{"formula": "In3B2P3As2", "sg": "Imm2", "xc": "r²SCANh", "calculated E_gap [eV]": 0.75}